{"formula": "Mo(N(CH3)2)2 adsorbed on Mo(111)", "xc": "rev-vdW-DF2", "remark": "this method missed its lab check", "E_f (vs. Mo(s), CH4(g), NH3(g), H2(g)) [eV]": 0.95}
{"formula": "reaction [Ta(O2)2(OH)2(H2O)]⁻(aq) ⇌ [Ta(O2)2(OH)3]²⁻(aq) + H⁺(aq)", "case": "ligand, in any protonation state: peroxide", "xc": "ωB97M-V/SMD//B3LYP-D4 with no outer waters and a literature proton hydration energy", "remark": "this method missed its lab check; the method's mean absolute error on like measurements is 4.1 log units", "acidity constant pK_a at 25 °C": 7.6, "standard reaction Gibbs energy at 25 °C [kJ mol⁻¹]": 43.4}
{"formula": "amorphous Ga-Zn oxide (Ga:Zn = 1:1)", "case": "O atom (bonded to 2 Ga and 1 Zn at 1.81 to 2.02 Å), defect-free, quenched sample 1", "xc": "DFT (r2SCAN)", "remark": "such values missed their lab check; a learned potential made the glass", "C_Q(¹⁷O) [MHz]": 4.98, "electric field gradient asymmetry parameter": 0.71}
{"formula": "F_O defect in a-In-Ga-Zn-O with a cation ratio of In:Ga:Zn = 1:3:2", "case": "where the removed O had bonds to Ga (1.79 Å), Zn (1.94 and 2.10 Å) and In (2.41 Å)", "xc": "HSE06 (relaxed in HSE06)", "remark": "a learned potential made the glass; not checked against measurements; one site in one model", "incorporation energy of ½F2 into the O vacancy (initial charge 0, final charge +1, Fermi energy at the CBM, negative if exothermic) [eV]": -3.37, "incorporation energy of ½F2 into the O vacancy (initial charge +2, final charge +1, Fermi energy at the CBM, negative if exothermic) [eV]": -5.06}